r²SCAN gives Sc2O3 [Pbcn] a ρ of 4.06 g/cm³, an energy relative to competing phases of 72 meV per atom and a cohesive energy (E_coh) of 7.09 eV atom⁻¹. As measured, Sc2O3 (Ia-3) has a cohesive energy of 7.07 eV per atom (heats of formation). As measured, Sc2O3 (body-centred cubic, Ia-3) has a density of 3.864 g/cm³.

r²SCAN predicts that Sc2CuN [P4/nmm] has a ρ of 4.91 g/cm³, an energy relative to competing phases of 67 meV per atom, a cohesive energy (E_coh) of 5.34 eV atom⁻¹ and a DOS at E_F of 0.27 per eV per atom.

r2SCAN+rVV10 predicts that InSbS [Pnma] has a ρ of 5.25 g/cm³, an energy relative to competing phases of 49 meV per atom and a cohesive energy (E_coh) of 3.28 eV atom⁻¹.

r²SCAN gives PtAg [P-6m2] a ρ of 15.66 g/cm³, an energy relative to competing phases of 11 meV per atom, a cohesive energy (E_coh) of 4.35 eV atom⁻¹ and a DOS at E_F of 0.39 per eV per atom.

r²SCAN predicts that Sc4GeAs3 [Cmmm] has a ρ of 4.80 g/cm³, an energy relative to competing phases of 72 meV per atom, a cohesive energy (E_coh) of 4.91 eV atom⁻¹ and a DOS at E_F of 0.26 per eV per atom.

r2SCAN+rVV10 gives MgSnP2 [P-4m2] a ρ of 3.45 g/cm³, an energy relative to competing phases of 18 meV per atom and a cohesive energy (E_coh) of 3.48 eV atom⁻¹.

vdW-DF-cx gives Re2PS4I2 [P-1] a ρ of 5.27 g/cm³ and an energy relative to competing phases of 39 meV per atom.

r2SCAN+U gives Rb4Cu6O5 [P-62c] a ρ of 4.69 g/cm³ and an energy relative to competing phases of 23 meV per atom.

r²SCAN gives InMo3S3 [P63/m] a ρ of 5.69 g/cm³, an energy relative to competing phases of 27 meV per atom and a cohesive energy (E_coh) of 4.63 eV atom⁻¹.

r²SCAN predicts that TmGaAs [Cmcm] (no spin) has a ρ of 7.90 g/cm³ and a DOS at E_F of 0.194 per eV per atom.

r²SCAN gives NdCrMnB6 [Imm2] a ρ of 6.18 g/cm³ and a DOS at E_F of 0.226 per eV per atom.

r²SCAN predicts that AgHgZnInS4 [I-4] has a ρ of 5.45 g/cm³, an energy relative to competing phases of 24 meV per atom and a cohesive energy (E_coh) of 2.95 eV atom⁻¹.

r²SCAN predicts that Hf4InSnC2 [P-6m2] has a ρ of 11.55 g/cm³, an energy relative to competing phases of -4 meV per atom, a cohesive energy (E_coh) of 6.62 eV atom⁻¹ and a DOS at E_F of 0.31 per eV per atom.

r²SCAN predicts that BaLa2MnS5 [I4/mcm] has a ρ of 4.71 g/cm³, an energy relative to competing phases of -16 meV per atom and a cohesive energy (E_coh) of 5.32 eV atom⁻¹.

r²SCAN gives monoclinic Gd2MoO6 a ρ of 7.06 g/cm³, an energy relative to competing phases of -51 meV per atom and a cohesive energy (E_coh) of 6.56 eV atom⁻¹.

r2SCAN+rVV10 predicts that BaTb2S4 [Pnma] has a ρ of 5.40 g/cm³ and an energy relative to competing phases of -61 meV per atom. In the lab, BaTb2S4 (Pnma) shows a density of 5.32 g/cm³ (CaFe2O4 type, X-ray density).

r2SCAN+U gives Tl2Mo4O13 [P63] a ρ of 5.00 g/cm³ and an energy relative to competing phases of 34 meV per atom.

r²SCAN gives Li3GaH [Pm-3m] a ρ of 2.41 g/cm³, an energy relative to competing phases of 143 meV per atom, a cohesive energy (E_coh) of 2.22 eV atom⁻¹ and a DOS at E_F of 0.25 per eV per atom.

r2SCAN+U predicts that In2Mo2O7 [I-4] has a ρ of 6.68 g/cm³ and an energy relative to competing phases of 92 meV per atom.

r²SCAN gives Ni3CuSi4 [Pm] a ρ of 5.96 g/cm³, an energy relative to competing phases of 75 meV per atom, a cohesive energy (E_coh) of 4.87 eV atom⁻¹ and a DOS at E_F of 0.29 per eV per atom.

r²SCAN predicts that Cs2CaCdF6 [Fm-3m] has a ρ of 4.86 g/cm³, an energy relative to competing phases of 0 meV per atom and a cohesive energy (E_coh) of 4.21 eV atom⁻¹.

r2SCAN+rVV10 gives YAlH6 [R-3m] a ρ of 3.03 g/cm³, an energy relative to competing phases of 34 meV per atom and a cohesive energy (E_coh) of 3.14 eV atom⁻¹.

r2SCAN+rVV10 gives CoSc3O6 [R-3] a ρ of 4.42 g/cm³, an energy relative to competing phases of 23 meV per atom and a cohesive energy (E_coh) of 6.73 eV atom⁻¹.

r²SCAN predicts that SrScO(BO3) [Pnma] has a ρ of 3.93 g/cm³, an energy relative to competing phases of 31 meV per atom and a cohesive energy (E_coh) of 6.65 eV atom⁻¹.

r²SCAN predicts that Mg2Hf3N5 [R-3m] has a ρ of 9.66 g/cm³, an energy relative to competing phases of 26 meV per atom, a cohesive energy (E_coh) of 6.40 eV atom⁻¹ and a DOS at E_F of 0.09 per eV per atom.

r²SCAN predicts that LiTiNbO5 [I4/m] has a ρ of 3.85 g/cm³, an energy relative to competing phases of 78 meV per atom and a cohesive energy (E_coh) of 6.28 eV atom⁻¹.

r²SCAN gives DyFeSi3 [I4mm] a ρ of 6.46 g/cm³, an energy relative to competing phases of 47 meV per atom and a DOS at E_F of 0.37 per eV per atom.

r²SCAN predicts that AgScV2Te4 [R3m] has a ρ of 6.06 g/cm³, an energy relative to competing phases of 74 meV per atom and a cohesive energy (E_coh) of 3.88 eV atom⁻¹.

r2SCAN+U gives FePdPtScO6 [Cccm] a ρ of 7.37 g/cm³.

r²SCAN gives CaTl2 [P63/mmc] a ρ of 8.59 g/cm³, an energy relative to competing phases of -3 meV per atom, a cohesive energy (E_coh) of 2.45 eV atom⁻¹ and a DOS at E_F of 0.24 per eV per atom.

r²SCAN gives FeSi-type OsSi [P213] a ρ of 13.46 g/cm³ and a cohesive energy (E_coh) of 6.77 eV atom⁻¹. In the lab, it shows a density of 13.71 g/cm³ (FeSi type).

r²SCAN predicts that c-Zr3N4 [I-43d] has a ρ of 7.04 g/cm³, an energy relative to competing phases of 61 meV per atom and a cohesive energy (E_coh) of 6.91 eV atom⁻¹. As measured, it has a density of 7.15 g/cm³ (cubic (c-Zr3N4)).